amorphous SiO₂ surface with 4.1 OH groups per nm², band of the Si-O stretch of OH bonded to Si (mixed with the bend of OH bonded to Si; Si-O stretch of O bonded to Hf and Si; the higher in wavenumber of 2 such; 2 modes per cell) at the reacting site before the step O-H* + (O)2Hf(C5H5)(NMe2)* → (O)3Hf(C5H5)* + HNMe2 (earlier: HfCp(NMe2)3 binds at O-H and loses NMe2 as HNMe2, then the grafted group loses NMe2 as HNMe2 to another O-H), cell area 1.5 nm² by r2SCAN+rVV10 (remark: such values missed their lab check in r2SCAN+rVV10; one small patch, and a learned potential made the glass) → min. harmonic freq. in the band 973 cm⁻¹, position of the band's highest-lying mode in the harmonic approximation 993 cm⁻¹, harmonic wavenumber for polarization perpendicular to the surface 987 cm⁻¹, harmonic frequency for in-plane polarization 981 cm⁻¹